DFT results

| Crystal | Case | Functional | Remark | Initial-state Zn 1s core-level binding energy shift relative to the Zn average in the defect-free film [eV] | Zn 1s binding energy shift without final-state effects, relative to the same atom in the absence of the defect [eV] |
|---|---|---|---|---|---|
| amorphous InGaZnO₄ with a low mass density of 5.53 g cm⁻³ | Zn atom (bonded to 5 O; 3.78 Å from the defect) at an O vacancy holding two H (charge 0; as two H on metals; the missing O was bonded to 4 In; nearest metals In at 2.1 Å, In at 2.3 Å, In at 2.3 Å, In at 2.5 Å and Zn at 3.5 Å) | r2SCAN | not checked against measurements; a learned potential made the glass; the structure isn't a minimum in HSE06; with the core hole its sign may differ | -0.02 | -0.05 |